DFT results

At the r2SCAN with HSE06's shift level, amorphous La2O3-HfO2 (47.1 mol% La2O3, balance HfO2) (remark: a learned potential made the glass) shows a calculated Tauc optical gap of 5.24 eV and a RI at 633 nm of 2.071.

At the r2SCAN+rVV10 level, amorphous PbO-Bi2O3-WO3-TeO2 (27 mol% TeO2, 10.8 mol% WO3 and 8.1 mol% Bi2O3, balance PbO) (remark: a learned potential made the glass) shows a mass density ρm of 7.592 g cm⁻³, a Young's modulus of elasticity of 34.6 GPa, a mean number of nearest neighbours around a cation of 4.72, a bond length (mean) of 2.268 angstrom and a ΔEf of -1.43 eV per atom.

According to r2SCAN, amorphous SiO2-BaO (35 mol% BaO, balance SiO2) (remark: a learned potential made the glass) has a static relative permittivity of 8.43.

According to a learned potential, amorphous Al2O3-La2O3-Ta2O5-SiO2 (18.9 mol% La2O3, 17 mol% Ta2O5 and 11.3 mol% SiO2, balance Al2O3) has a ρ_mass of 4.854 g cm⁻³, an atomic number density ρ0 of 75.80 atoms/nm³ and a mean cation co-ordination number of 5.238.

According to r2SCAN+D3, amorphous As40Se48Te12 (remark: a learned potential made the glass) has a formation energy E_f of 0.00695 eV per atom.

At the r2SCAN+rVV10 level, amorphous La2O3-HfO2-PbO (33.3 mol% La2O3 and 29.3 mol% PbO, balance HfO2) (remark: a learned potential made the glass) shows a mass density ρm of 7.499 g cm⁻³, a Young's modulus of elasticity of 78.0 GPa, a mean number of nearest neighbours around a cation of 5.85, a bond length (mean) of 2.340 angstrom and a ΔEf of -3.27 eV per atom.

According to r2SCAN with HSE06's shift, amorphous Ge23S25Se24Si28 (remark: a learned potential made the glass; this method failed a lab check: Tauc gap, between like materials) has a calculated Tauc optical gap of 1.40 eV.

At the r2SCAN level, amorphous Ta2O5-PbO-TiO2 (33.3 mol% Ta2O5 and 6.7 mol% TiO2, balance PbO) (remark: a learned potential made the glass) shows a static relative permittivity of 21.6.

According to r2SCAN with HSE06's shift, amorphous Ga0.1Ge0.2Sb0.4S0.3 (remark: a learned potential made the glass; this method failed a lab check: Tauc gap, between like materials) has a calculated Tauc optical gap of 0.426 eV.

According to r2SCAN+rVV10, amorphous SiO2-B2O3-Li2O (24.1 mol% B2O3 and 17.7 mol% Li2O, balance SiO2) (remark: a learned potential made the glass) has a mass density ρm of 2.175 g cm⁻³, a Young's modulus of elasticity of 54.2 GPa, a mean number of nearest neighbours around a cation of 3.69, a bond length (mean) of 1.651 angstrom and a ΔEf of -2.72 eV per atom.

At the r2SCAN with HSE06's shift level, amorphous Ge23S39Sb29Te9 (remark: a learned potential made the glass) shows a RI at 1550 nm of 3.663.

According to r2SCAN with HSE06's shift, amorphous Ge15Se80Te5 (remark: a learned potential made the glass) has a RI at 1550 nm of 2.599.

According to r2SCAN, amorphous K2O/Na2O-doped SiO2 (18.6 mol% K2O and 5.6 mol% Na2O) (remark: a learned potential made the glass) has a static relative permittivity of 5.72.

At the r2SCAN with HSE06's shift level, amorphous Si oxynitride with 15% N (remark: a learned potential made the glass) shows a calculated Tauc optical gap of 6.74 eV and a RI at 633 nm of 1.566.

At the HSE06 level, amorphous La2O3-SiO2-Ta2O5 (36.5 mol% La2O3 and 9.5 mol% Ta2O5, balance SiO2) (remark: a learned potential made the glass) shows a calculated electronic band gap taking tail states into account of 5.36 eV.

At the r2SCAN with HSE06's shift level, amorphous Ta2O5-TiO2-ZrO2 (33.3 mol% Ta2O5 and 10.7 mol% ZrO2, balance TiO2) (remark: a learned potential made the glass) shows a calculated Tauc optical gap of 4.25 eV and a RI at 633 nm of 2.219.